We ran r2SCAN+rVV10 on a S-for-O substitution (SO) (next to 2 Ca and 4 Sr) in ordered Sr0.75Ca0.25O (space group Cmmm, No. 65) (1 in 16) and found that its energy of substitution is 2.34 eV.
When the (11-20) surface plane of YH2Cl (space group P6/mmm, No. 191) (7.6 Å film) is calculated with r2SCAN meta-GGA, the VBM depth below vacuum is 5.47 eV.
When a Ti-for-W substitution (TiW) in nickel(II) tungstate (NiWO4) (space group P2/c, No. 13) (1 in 4) is calculated with DFT (PBEsol) (remark: not the ground state), the net magnetic moment of the simulation cell (spin only) is 6 μB and the highest spin magnetic moment among all atomic sites is 1.315 μB.
When a neutral V vacancy (8-fold site) in V5P3N (space group P63/mcm) (36-atom cell) is calculated with r2SCAN meta-GGA, the average displacement of first-nearest-neighbor atoms away from the defect site is -0.076 Å and the displacement d_max of the most displaced host atom is 0.096 Å.
We ran PET-OMAD-S (machine-learned potential) on ordered Zr2PtPdAl1.5Ga0.5 (space group Imm2, No. 44) and found that its Hill shear modulus is 46.52 GPa, its E_VRH is 125.0 GPa, its maximum zone-centre vibrational frequency of the computational cell is 330.2 cm^-1, its mixing enthalpy with respect to P-6m2 Zr2PtPdGa2 and P-6m2 Zr2PtPdAl2 is 1.116 meV atom⁻¹, its ν (Hill average) is 0.343 and its polycrystalline P-wave velocity is 4.598 km/s.
When O substituting for N in LaNiN (space group P42/mmc) (1 in 8) is calculated with PBEsol+DMFT, the maximum long-time d-shell magnetic moment in the paramagnetic phase is 0.027 μB and the maximum equal-time d-shell moment is 0.910 μB.
When L12 Ni3Sn is calculated with LAK, the N(E) within ~0.4 eV of E_F is 0.750 states/eV per atom.
We ran DFT (PBEsol) on Na substituting for W in scheelite-type BaWO4 (space group I41/a) (1 in 8) and found that its energy of substitution is 13.43 eV.
We ran BLYP on Ti6VMoC4 (space group R3m, No. 160) and found that its N(E) within ~0.4 eV of E_F is 0.788 states/eV per atom.
We ran HISS on a neutral Ag-on-Pd antisite (next to 4 Ag and 8 Pd) in Pd6NiAg (space group P4/mmm) (32-atom cell) (remark: doubtful: the cells may be in different spin or electronic states, so their differences needn't come from the stated change) and found that its N(E) within ~0.4 eV of E_F is 0.379 states/eV per atom, its near-E_F spin polarization is -47.99 %, its net magnetic moment of the simulation cell (spin only) is 12.49 μB and its highest spin magnetic moment among all atomic sites is 1.632 μB.
We ran vdW-DF on Mg5SSe4 (space group Immm) and found that its directionally averaged hole effective mass (harmonic mean) is 0.607 m₀.
When CsRbSrSe2O8 (space group R3m, No. 160) is calculated with HSE06 hybrid DFT (remark: doubtful: the cell and its end members may not have kept one structure), the mixing enthalpy with respect to R-3m Rb2SrSe2O8 and R-3m Cs2SrSe2O8 is 3.098 meV atom⁻¹.